rev-vdW-DF2 predicts that breakdown of SiH<sub>2</sub>OH already adsorbed on ruthenium (0001) into SiH<sub>2</sub>* and OH* (remark: not checked against measurements; a bond is so stretched that an adsorbate may be little more than its pieces) has an energy change of the surface reaction, each species adsorbed on its own of 0.63 eV. optB88-vdW//rev-vdW-DF2 gives the surface reaction N(CH<sub>3</sub>)<sub>3</sub>_ads → CH<sub>3</sub>N(CH<sub>2</sub>)CH<sub>3</sub>_ads + H_ads on single-crystal Ni(111) (remark: not checked against measurements) an energy change of the surface reaction, each species adsorbed on its own of 0.09 eV. r²SCAN+rVV10//rev-vdW-DF2 gives NiSi(111), Ni/Si-terminated: cyclo[CH(SiH<sub>3</sub>)CHCHCHCH]* → cyclo[CH(SiH<sub>2</sub>)CHCHCHCH]* + H* (remark: not checked against measurements) an energy change of the surface reaction, each species adsorbed on its own of -1.06 eV. r²SCAN+rVV10//rev-vdW-DF2 gives direct dissociation of CO* to adsorbed C and adsorbed O over Pt(111) (remark: not checked against measurements) an energy change of the surface reaction, each species adsorbed on its own of 1.47 eV. optB88-vdW//rev-vdW-DF2 gives MoO(NH<sub>3</sub>)Cl<sub>4</sub>_ads → MoOCl<sub>4</sub>_ads + NH<sub>3</sub>_ads on Mo<sub>2</sub>N(001) (β phase, Mo/N surface termination) (remark: this method puts whole depositions too far uphill; the program warned about an electronic state) an energy change of the surface reaction, each species adsorbed on its own of -1.37 eV. optB88-vdW//rev-vdW-DF2 gives the reaction AlH(N(CH3)2)2* → AlH(N(CH3)2)* + N(CH3)2* on Al-terminated Al3Ti(110) (remark: this method puts whole depositions too far uphill) an energy change of the surface reaction, each species adsorbed on its own of 0.22 eV. r²SCAN+rVV10//rev-vdW-DF2 gives the reaction HCN* → CN* + H* on Ir(111) (remark: not checked against measurements) an energy change of the surface reaction, each species adsorbed on its own of -0.01 eV. RPBE//rev-vdW-DF2 gives *SiF<sub>2</sub>N(CH<sub>3</sub>)<sub>2</sub> → *SiFN(CH<sub>3</sub>)<sub>2</sub> + *F on t-WSi<sub>2</sub>(112) (tetragonal phase, Si-terminated) (remark: not checked against measurements) an energy change of the surface reaction, each species adsorbed on its own of 0.17 eV.